At the HSE06 level, a 2D sheet of TiS2 (titanium(IV) sulfide) in No. 194 (4 layers) shows an ionization energy of 6.75 eV.